First-principles data

We ran perturbation theory (r2SCAN) on AgZn3InS5 (space group P1, triclinic) and found that its optical dielectric constant (AMSET input) is 5.8.

We ran r²SCAN on K3GdI6 (space group P21/c, monoclinic) (remark: the magnetic order is undecided) and found that its site magnetic moment (max.) is 7.00 Bohr magnetons, its μ_0M_s is 0.18 T and its energy advantage of parallel spin alignment over the best alternative arrangement is 0.0 meV per magnetic atom.

We ran r2SCAN+U on SnVO4 (space group P-421m, tetragonal) and found that its site magnetic moment (max.) is 0.83 Bohr magnetons, its μ_0M_s is 0.00 T and its energy advantage of parallel spin alignment over the best alternative arrangement is -4 meV per magnetic atom.

When K2W(O2)4 (space group R-3c, rhombohedral) is calculated with r2SCANh, the electronic dielectric constant is 2.53, the wavenumber of the lowest optical phonon at the Γ point is 27 cm^-1 and the maximum zone-center phonon frequency with LO-TO splitting is 959 cm^-1.